Computed values

With PBEsol, we obtain for Pd-site Co (CoPd) (4-fold site) in BaPd$_{2}$P$_{2}$ in Cmme, #67 (1-in-12 replacement) a substitutional energy of 0.59 eV.
With LDA, we obtain for Ni-site Pd (PdNi) (next to 8 Cu and 2 Ni) in YNi$_{3}$Cu$_{9}$ in P$\bar{1}$, #2 (1-in-6 replacement) a D(E) averaged from about 0.4 eV below to about 0.4 eV above E$_{F}$ of 0.498 states/eV per atom.